CH3C(CH2)CH3 adsorbed on Al/Ni-terminated NiAl(110) by r2SCAN+rVV10//rev-vdW-DF2 (remark: the same calculation in rev-vdW-DF2 missed its lab check on binding energies) => harmonic-oscillator adsorption free energy at 10 Pa, 200 °C 0.60 eV, harmonic-oscillator adsorption free energy at 10 Pa, 300 °C 0.82 eV, harmonic-oscillator adsorption free energy at 10 Pa, 400 °C 1.05 eV
neutral C atom interacting with a neutral Tc atom in vacuum, lowest electronic state found, head-on collision, vs. center-of-mass energy by scalar-relativistic LDA (remark: not checked against measurements) => minimum internuclear distance at a collision energy of 1 eV 1.212 Å, minimum internuclear distance at a collision energy of 3 eV 1.182 Å, minimum internuclear distance at a collision energy of 10 eV 1.104 Å, minimum internuclear distance at a collision energy of 30 eV 0.979 Å, minimum internuclear distance at a collision energy of 100 eV 0.795 Å, minimum internuclear distance at a collision energy of 300 eV 0.602 Å
polar orthorhombic (Pca21) HfO2, (111) film at -3% biaxial strain, lowest unconstrained path found for polarization reversal in 32 formula units by HSE06 on r2SCAN+rVV10 geometries => calculated energy gap (at the transition state) 6.18 eV
α-cristobalite SiO2(101) with an F coverage of 4.9 nm⁻², ligand transfer F* + AlCl(CH3)2 → Cl* + AlF(CH3)2, which hands Cl to a top Si atom (originally bonded to 3 O and 1 F), surface area of 1.63 nm² per cell by r2SCAN+rVV10 (remark: the saddle covers only part of the step) => zero-point energy correction to the activation barrier, relative to the adsorbed state 0.00 eV, ZPE correction to the transition-state energy (vs. separated reactants) 0.03 eV
the reaction MoBr4* → MoBr3* + Br* on Mo(110) precovered with 5.3 I per nm², 1.12 nm² cell by r2SCAN+rVV10//rev-vdW-DF2 (remark: this method puts whole depositions too far uphill; the layer rearranges into a higher form than its reference, and a lower one may exist) => ΔE of reaction with adsorbates at infinite separation -0.65 eV
bare Si(100) slab with p(2×2) buckled dimer rows, etch step (*Si)2(*SiBr)SiBr → the surface without it + SiBr2(g) (SiBr2 leaving, with its neighbour's Br; once the site has reacted with 1 Br2), surface area of 1.18 nm² per cell by RPBE//r2SCAN+rVV10 (remark: r2SCAN+rVV10 missed its lab check on barriers; a higher saddle may lie on the way; for the first to leave a perfect terrace; it's only for a move to another site; the saddle covers only part of the step; the saddle may be that of another motion) => activation barrier 2.73 eV, transition-state energy relative to the adsorbed products 0.38 eV, max_(i<j) (E_j − E_i) along the reaction path, including desorption 4.22 eV
electron-impact ion-pair formation from gas-phase BCl(AsH3) producing BCl⁻ and AsH3⁺ by B2GP-PLYP-D3(BJ)//ωB97X-D3(BJ) (remark: not checked against measurements; the neutral has a lower form) => thermochemical onset at 0 K 9.76 eV
amorphous In-Zn mixed oxide with a molar In-to-Zn ratio of 1:1, Zn atom (bonded to 3 O; to 4 O without the defect; 3.21 Å from the defect) at interstitial H (charge -1; as a hydroxyl; nearest metals Zn at 2.2 Å, Zn at 2.4 Å, In at 2.6 Å, In at 2.6 Å and In at 2.7 Å) by HSE06 on r2SCAN geometries (remark: such values missed their lab check; a learned potential made the glass; metals trap two of the electrons, and in HSE06 such forms are almost never as stable as charge +1; includes a lasting rearrangement of the glass) => ⁶⁷Zn quadrupolar coupling constant C_Q 23.8 MHz
first transition state of Si-O bond breaking in the wet etching of SiO2 by aqueous HF2⁻ (cluster model Si(OH)F2-OSiH3), 4 further explicit waters, etchant at 1 mol/L, associative path; at this point: Si-F forms and 2 H transfers by ωB97M-V/SMD//B3LYP-D4 => Wiberg index of the scissile Si–O bond to the leaving group 0.75, IAO-derived charge of the silicon center 2.02 e, net atomic charge of the leaving O from IAO population analysis -1.02 e, Wiberg bond order of the Si–F bond being formed 0.12
low-density a-InGaZnO4 (ρ = 5.24 g/cm³), Zn atom (bonded to 4 O; 3.17 Å from the defect) at an O vacancy (charge +2; the missing O was bonded to 2 In and 1 Zn; nearest metals In at 2.0 Å, In at 2.1 Å, Zn at 2.3 Å, Ga at 3.1 Å and Zn at 3.2 Å) by DFT-r2SCAN (remark: such values missed their lab check; a learned potential made the glass; includes a lasting rearrangement of the glass) => ⁶⁷Zn quadrupolar coupling constant C_Q 27.5 MHz, electric field gradient asymmetry parameter 0.45
silylation channel of the gas-phase NbCl5 + SiHCl3 reaction leading to Nb(SiCl3)Cl4 + HCl by PBE0-D3(BJ)//ωB97X-D3(BJ) (remark: not checked against measurements) => activation enthalpy at 298 K relative to the separated reactants on the singlet surface 110.7 kJ mol⁻¹
gaseous Al(OMe)3⁺, doublet, rearranged, cation of: trimethoxoaluminium by ωB97X-D3(BJ) => zero-point energy 3.429 eV